DFT results

According to HSE06, Al on Si's site next to interstitial O in diamond cubic Si [Fd-3m] (charge 0, spin 1/2, about Cs symmetry, nucleus: Si with 3 Si at 2.32 to 2.35 Å and 1 Al at 2.39 Å, 4.17 Å from the atom with the most spin, mean of 2 alike) (remark: this charge is never the stable one; probably depends on the cell's size; sensitive to the k-mesh) has a net spin on the atom (in its Voronoi cell) of 0.032 electrons, a net s spin on the atom (in its PAW sphere) of 0.001 electrons, a net p spin on the atom (in its PAW sphere) of 0.013 electrons and a net d spin on the atom (in its PAW sphere) of 0.001 electrons.
According to HSE06, a W_i center in monoclinic HfO2 (charge -3, spin 1/2, about C1 symmetry, nucleus: O with 4 Hf at 2.11 to 2.26 Å, 3.64 Å from the atom with the most spin) (remark: this charge is never the stable one) has an isotropic ¹⁷O hyperfine coupling a of -10.3 MHz, an axial ¹⁷O hyperfine coupling b (A∥ = a + 2b) of -2.75 MHz, a quadrupole coupling eQVzz/h of ¹⁷O of -1.04 MHz, a field-gradient asymmetry η of 0.32, a net spin on the atom (in its Voronoi cell) of 0.046 electrons and a net s spin on the atom (in its PAW sphere) of 0.001 electrons.
At the HSE06-D3(BJ)//r²SCAN+rVV10 with a CCSD(T) cluster correction level, the etch step (*O)2Si(OH)2 + HF(g) → (*O)SiF(OH)2 + *OH (HF breaking the Si-O back bond; once the site has reacted with 1 H2O) on OH-terminated amorphous SiO2 (4.1 OH nm⁻²) (at the Si that starts bonded to O at 1.61, O at 1.63, O at 1.63 and O at 1.63 Å, whose 1.63 Å bond breaks, 1.45 nm² cell) (remark: r2SCAN+rVV10 missed its lab check on barriers; one patch of a glass that a learned potential made; one site of one small amorphous model; the surface is metastable, as it has a lower form) shows an activation barrier (from the adsorbed state) of 1.47 eV, a transition-state energy (relative to the separated reactants) of 0.92 eV and a reverse barrier of 1.24 eV.
According to r2SCAN, the (Vac_N–Li_Ga) defect complex in wurtzite GaN (net spin 1 μB at charge 0 and 0 μB at charge -1, in a metastable form at charge -1) (remark: one charge is never the lowest (negative U); such barriers missed their lab check, and real ones can be far lower) has a classical capture barrier from the configuration-coordinate curves (electron capture at charge 0) of 0.15 eV.
According to LDA, AlN in the NaCl (B1) structure containing 12.5% boron on the metal sites (stress-free, one quasi-random Al42B6N48 cell) (remark: not checked against measurements) has a lattice constant a of 4.019 Å.
According to HSE06-D3//r²SCAN+rVV10, N2H4 on Si0.5Ge0.5(100) with mixed Si–Ge dimers, OH on the Si end and H on the Ge end, on alternate sides of the row (coverage 0.82 per nm², intact) (remark: not checked against measurements; one random arrangement of the alloy) has an adsorption energy (negative if bound) of -0.79 eV.
At the rev-vdW-DF2 with spin-orbit coupling level, a parallel bilayer of SnS2 in AbC BcA stacking (sites lettered from the bottom, anions in capitals) (remark: not checked against measurements) shows a valence band maximum relative to the vacuum above (at 0.28 of the way from Γ to M) of -6.906 eV, a share of the valence band maximum on layer 1 from the bottom of 50 %, a share of the valence band maximum on layer 2 from the bottom of 50 %, a conduction band minimum relative to the vacuum above (at M) of -5.663 eV, a share of the conduction band minimum on layer 1 from the bottom of 50 % and a share of the conduction band minimum on layer 2 from the bottom of 50 %.
According to r²SCAN on r²SCAN+rVV10 geometries, one Cl2 molecule in a-BN with sp² hybridization (at one cell's lowest site, centred 3.04 Å from the nearest atom of the undisturbed glass, closest contact Cl to B 3.05 Å) (remark: not checked against measurements; the glass is a bond-switching model; for the intact gas, which may also react with the glass) has a solution energy (from the free gas, negative if bound) of -0.03 eV.
At the r²SCAN molecular dynamics level, the recoil ejection of Cl from the surface of β-Si3N4(0001) with 6.0 NH2 and 6.0 NH per nm², then modified (added HCl: 0.7 per nm²) (kick along the outward normal to the Cl atom, which has no covalent bonds to the surface and is outermost, 1.50 nm² cell at 0 K, one trajectory after a recoil of 5.736 eV) shows a magnetic moment within the Cl's atomic spheres (at 10.3 fs) of 0.00 μB, a magnetic moment within the Cl's atomic spheres (at 19.3 fs) of 0.00 μB, a magnetic moment within the Cl's atomic spheres (at 28.3 fs) of 0.00 μB, a magnetic moment within the Cl's atomic spheres (at 38.8 fs) of 0.00 μB and a magnetic moment within the Cl's atomic spheres (at 49.3 fs) of 0.00 μB.
At the r²SCAN+rVV10//rev-vdW-DF2 level, CH2OH adsorbed on Si-terminated hexagonal MoSi2(10-11) (remark: the same calculation in rev-vdW-DF2 missed its lab check; the surface itself rearranges) shows a formation energy (against CH4(g), H2O(g) and H2(g)) of 0.72 eV.
According to r²SCAN+rVV10, a short-circuited WN(0001)/AlN(0001)/WN(0001) capacitor with a wurtzite film and W-terminated electrodes (8 cation planes thick, NiAs-type WN strained to fit the film, abrupt single-domain model, planes counted from the interface that the polarization points away from) (remark: not checked against measurements) has a mean cation Bader charge in cation plane 1 of 2.39 e, a mean cation Bader charge in cation plane 2 of 2.40 e, a mean cation Bader charge in cation plane 3 of 2.40 e, a mean cation Bader charge in cation plane 4 of 2.40 e, a mean cation Bader charge in cation plane 5 of 2.40 e and a mean cation Bader charge in cation plane 6 of 2.40 e.
According to r²SCAN+rVV10, an Al atom (in C2H6Al; bonded to 2 C, and to 2 Ru of the surface) of reacted AlMe2Cl (split into C2H6Al (on Ru) and Cl (on Al and Ru)) on clean (110) surface of RuAl (coverage 1.00 per nm²) (remark: other products may be lower) has a shortest bond length Al-C of 1.95 Å, a longest bond length Al-C of 2.16 Å, a shortest bond length Al-Ru (to the surface) of 2.44 Å, a longest bond length Al-Ru (to the surface) of 2.48 Å and a height above the adsorbate-free surface's top heavy atom of 2.0 Å.
At the PBEsol level, polar orthorhombic (Pca21) ZrO2 with Al on 18.8% of the cation sites and compensating vacancies on 4.69% of the O sites (stress-free, one quasi-random Zr26Al6O61 cell, single domain, axis 1 the long one and 3 along the polarization as counted from fluorite) (remark: not checked against measurements; the polar phase is strongly distorted) shows an elastic constant C44 of 57 GPa, an elastic constant C55 of 49 GPa and an elastic constant C66 of 77 GPa.
According to r²SCAN+rVV10, initially bare rutile-phase TiO2(110) with O replaced by Cl (2 Cl per O) at an areal density of 3.5 O nm⁻² (1.15 nm² cell) (remark: sensitive to the slab's thickness) has a mean Bader charge before the modification (surface Ti bonded to 1 Cl of the added atoms) of 2.33 e, a mean Bader charge after the modification (surface Ti bonded to 1 Cl of the added atoms) of 2.30 e, a mean length of the intact back bonds to O before the modification (surface Ti bonded to 1 Cl of the added atoms) of 1.961 Å and a mean length of the intact back bonds to O after the modification (surface Ti bonded to 1 Cl of the added atoms) of 1.978 Å.
According to scalar-relativistic r²SCAN, an isolated pair of neutral Rb and Ta atoms (lowest electronic state found, head-on collision, by centre-of-mass energy) (remark: not checked against measurements; lacks spin-orbit coupling, which matters here) has a distance of closest approach (at 1 eV) of 2.300 Å, a distance of closest approach (at 3 eV) of 2.063 Å, a distance of closest approach (at 10 eV) of 1.764 Å, a distance of closest approach (at 30 eV) of 1.490 Å and a distance of closest approach (at 100 eV) of 1.190 Å.
According to LDA, B1-phase GaN with Ti occupying 18.8% of the cation sites and 6.25% of the cation sites vacant for charge compensation (stress-free, one quasi-random Ga36Ti9N48 cell) (remark: the same calculation in r2SCAN+rVV10 missed its lab check) has an energy relative to the wurtzite phase of 449.2 meV per formula unit.